DFT results

rearranged form of amorphous SiO2 with F, one impact of a neutral 25 eV Ar atom, incident along the normal, on a line that passes 0.81 Å from F at the top and 1.47 Å from Si 1.3 Å below the top, slab at 0 K; r²SCAN molecular dynamics (remark: not checked against measurements; the total energy wasn't well conserved; one trajectory, not a mean; a learned potential made the glass); kinetic energy of the scattered Ar: 0.74 eV; retained energy fraction of reflected Ar: 3.0 %
amorphous HfO2 with 6.7 OH per nm², O atom (bonded to C and Al, and to Hf of the surface) of intact adsorbed AlMe2(OiPr), coverage 0.84 per nm²; HSE06 ΔSCF on r²SCAN+rVV10 geometries (remark: not checked against measurements; one small patch, and a learned potential made the glass); shift in oxygen 1s binding energy from that of oxygen bonded to carbon and aluminum in dimethylaluminium isopropoxide vapour: -0.88 eV
an isolated pair of neutral Cl and K atoms, lowest electronic state found, relative to the separate atoms; scalar-relativistic ωB97M-V (remark: not checked against measurements); pair potential V(r) at r = 1 Å: 87.50 eV; pair potential V(r) at r = 1.1 Å: 57.36 eV; pair potential V(r) at r = 1.2 Å: 39.19 eV; pair potential V(r) at r = 1.3 Å: 28.43 eV; pair potential V(r) at r = 1.4 Å: 20.39 eV; pair potential V(r) at r = 1.5 Å: 13.92 eV
(31-42) twin interface in Os (hcp); r2SCAN meta-GGA (remark: not checked against measurements); work of separation per unit area: 5.67 J m-2
charge-compensated Be-doped Hf0.5Zr0.5O2, space group Pbcn (No. 60), 3.12% cation-site doping, 1.56% of O sites vacant, stress-free, one quasi-random Zr16Hf15BeO63 cell; r²SCAN+rVV10; average QTAIM atomic charge of Be: 1.76 e; average QTAIM atomic charge of Hf: 2.73 e; average QTAIM atomic charge of Zr: 2.70 e; average QTAIM atomic charge of O: -1.36 e
reaction TaCp(CO)4* + H* → Ta(CO)4* + CpH* on Al-terminated Al3Ta(110); harmonic transition-state theory on rev-vdW-DF2 (remark: this method missed its lab check on barriers; the surface itself rearranges; only an estimate, as no saddle converged); log10 of the site-normalized forward rate constant in s⁻¹ at unit coverages, 200 °C: -5.5; log10 of the site-normalized forward rate constant in s⁻¹ at unit coverages, 300 °C: -2.1; log10 of the site-normalized forward rate constant in s⁻¹ at unit coverages, 400 °C: 0.3; log10 of the reverse rate constant in s⁻¹ at 300 °C, per site at unit coverages: -9.9
O in place of one Ta atom 4.6 Å below the Ta(110) surface, O relaxes off the site; rev-vdW-DF2 (remark: this method missed its lab check on pure metals); formation energy of substitutional O on the Ta site relative to H2O(g) − H2(g) and Ta(s): 0.40 eV
conversion of [MoO4]²⁻ and H2O2 to [MoO3(O2)]²⁻ and H2O in the aqueous phase, ligand, in any protonation state: peroxide; ωB97M-V/C-PCM//B3LYP-D4 with no outer waters (remark: not checked against measurements, and ωB97M-V/SMD's mean absolute error on binding constants is 8.1 log units); log10 equilibrium constant (25 °C): 3.4
the reaction CCCCHO* + O* → CCCCO* + OH* on Mo(110); optB88-vdW//rev-vdW-DF2 (remark: not checked against measurements); energy of reaction with all species adsorbed separately: 1.52 eV
titanium-doped ZrO2 in the polar Pca2_1 phase, Ti on 12.5% of cation sites, stress-free, one quasi-random Zr28Ti4O64 cell; HSE06 hybrid DFT; εr^S (static, mean): 34.5; static dielectric tensor component ε11 at fixed strain, with 1 along the long axis a: 23.2; static dielectric tensor component ε22 at constant strain: 36.5; polar-axis (c) static dielectric constant, strain-clamped: 43.9
SeF4⁺ → F⁺ + SeF3 in the gas phase; ωB97M-V//ωB97X-D3(BJ) (remark: not checked against measurements); D(0 K): 8.90 eV
non-crystalline InGaZnO4 with 6.9 surface OH groups per square nanometer, reaction Mo(CO)6 → Mo(CO)5* + CO, 1.16 nm² cell; r²SCAN+rVV10 (remark: one patch of a glass that a learned potential made; the slab has a lower form); Mo–O separation at the saddle point for the bond that forms: 2.63 Å; Mo–C separation at the saddle point for the bond that breaks: 2.64 Å; lower bound on the imaginary frequency of the transition state: 130 1/cm; ZPE correction to the transition-state energy, relative to the separated reactants: -0.02 eV
Re substitutional at the Se site of freestanding single-layer 2H-WSe2; r²SCAN+rVV10 (remark: not checked against measurements); formation energy when neutral (from hcp Re and solid Se): 5.94 eV
PtAl2 in Fm-3m, (100) surface, outer planes as cut: Pt/Al2/Pt/Al2 at depths of 0.0/1.5/3.0/4.4 Å; r²SCAN+rVV10//rev-vdW-DF2 (remark: not checked against measurements); surface energy per unit area (at mid-range chemical potentials): 2.37 J m-2
CH2C(O)NC* → CH2CO* + CN* on Ni(111); harmonic transition-state theory on optB88-vdW//rev-vdW-DF2 (remark: the same calculation in rev-vdW-DF2 missed its lab check on barriers); log₁₀ of the forward rate constant kf (s⁻¹) at 200 °C: 8.6; log₁₀ of the forward rate constant kf (s⁻¹) at 300 °C: 9.6; log₁₀ of the forward rate constant kf (s⁻¹) at 400 °C: 10.3; log10 of the reverse rate constant in s⁻¹ at 300 °C, per site at unit coverages: 7.8
*C2H4 + *O → *CH2CH + *OH on Ru(0001); harmonic transition-state theory on r²SCAN+rVV10//rev-vdW-DF2 (remark: the same calculation in rev-vdW-DF2 missed its lab check on barriers); log10 of the site-normalized forward rate constant in s⁻¹ at unit coverages, 200 °C: -1.8; log10 of the site-normalized forward rate constant in s⁻¹ at unit coverages, 300 °C: 0.9; log10 of the site-normalized forward rate constant in s⁻¹ at unit coverages, 400 °C: 2.8; log10 of the reverse rate constant in s⁻¹ at 300 °C, per site at unit coverages: 4.2
gaseous Zr(OSiMe3)4; PBE0-D3(BJ); central-atom-to-ligand Zr-O distance: 1.939 Å; IAO charge on the central Zr: 1.67 e; q_Bader(Zr), central atom: 2.67 e
the aqueous equilibrium [Pt(OH)2(H2O)4]²⁺ ⇌ [Pt(OH)3(H2O)3]⁺ + H⁺; ωB97M-V/SMD//B3LYP-D4 with 12 explicit outer waters (remark: this method missed its lab check; the method's mean absolute error on like measurements is 1.6 log units); ionisation constant pKa at 25 °C: -1.4; standard reaction free energy ΔG° at 25 °C: -8.1 kJ/mol
an isolated pair of neutral V and Tc atoms, lowest electronic state found, spin-unrestricted; scalar-relativistic MP2 (remark: unlike r2SCAN's); twice the total spin projection (2S_z) at 0.45 Å: 2; twice the total spin projection (2S_z) at 0.5 Å: 2
β-Si3N4(0001) with surface group densities of 6.0 nm⁻² for NH2 and 6.0 nm⁻² for NH, etch step (*N)2(*NH)Si(CH3) + H2O(g) → (*N)2Si(CH3)(OH)···*NH2 (H2O adding across the Si-N back bond (to *NH)), 1.50 nm² cell; r²SCAN+rVV10 (remark: charges from the smooth valence density); Bader charge of the reacting Si atom at the transition state: 3.00 e; Bader charge of the reacting N atom at the transition state: -1.92 e; Bader charge of the reacting O atom at the transition state: -1.40 e; Bader charge of the reacting H atom at the transition state: 0.57 e
O2_S in free-standing monolayer 1T-HfS2; r²SCAN+rVV10+SOC (remark: the same atoms are lower as another defect; one charge is never the lowest in HSE06 (negative U); such values missed their lab check); ε(+2/+1) − Ev: -0.28 eV; Ec − ε(+2/+1): 1.84 eV; (+2/+1) charge transition level relative to the vacuum level: -6.92 eV; ε(+1/0) − Ev: -0.57 eV; Ec − ε(+1/0): 2.14 eV; (+1/0) charge transition level relative to the vacuum level: -7.21 eV
Al in Fm-3m, free-standing 1.28 nm diameter [110] nanowire, 23 atoms per repeat; r2SCAN meta-GGA; average bond length change upon relaxation from the ideal cut: -0.5 %; greatest width of the nanowire between atomic centres: 12.2 Å
bare TiO2 anatase (101) surface, Cl atom (in Cl3MoO; bonded to Mo; Cl-Mo 2.25 Å) of reacted MoOCl4 (split into Cl3MoO (on O and Ti) and Cl (on Ti)), coverage 0.86 per nm²; r²SCAN ΔSCF on r²SCAN+rVV10 geometries (remark: its lab check passed, but had no case like this; other products may be lower); Cl 2p3/2 XPS binding energy referred to the vacuum level of the surface before adsorption and calibrated to a single measured peak: 204.39 eV
CH2CH(ads) → C2H2(ads) + H(ads) on the Rh(111) surface; optB88-vdW//rev-vdW-DF2 (remark: not checked against measurements); energy of reaction with all species adsorbed separately: -0.37 eV